NbHf2ZrSi4 (space group Pmmm, No. 47)
functional: GGA-PBE
electronic DOS in a window of about ±0.2 eV centered on the Fermi energy: 0.511 states/eV per atom

NiCu (space group P-6m2, No. 187), at 2.5 GPa
functional: GGA-PBE
remark: doubtful
electronic DOS in a window of about ±0.2 eV centered on the Fermi energy: 0.859 states/eV per atom
spin polarization around the Fermi energy: -20.43 %
largest atomic spin magnetic moment: 0.164 Bohr magnetons